Calculated properties

clean RuAl(110), N atom (bonded to 2 C and Si) of intact adsorbed SiH(NMe2)3, coverage 1.00 per nm² | r2SCAN ΔSCF on r2SCAN+rVV10 geometries (remark: not checked against measurements; at best metastable, as a reacted form is lower) | initial-state part of the N 1s shift (relative to N bonded to 2 C and Si in gaseous SiH(NMe2)3, after adding the adsorbate-free surface's work function): 1.95 eV
bare TiN(100), N atom (in C3H8N; bonded to 2 C, and to Ti of the surface) of the adsorbed product of the step Hf(NEtMe)4 → Hf(NEtMe)3* + NEtMe*, coverage 0.86 per nm² | r2SCAN ΔSCF on r2SCAN+rVV10 geometries (remark: not checked against measurements; the product may have lower forms) | initial-state part of the N 1s shift (relative to N bonded to 2 C and Hf in gaseous Hf(NEtMe)4, after adding the adsorbate-free surface's work function): -0.10 eV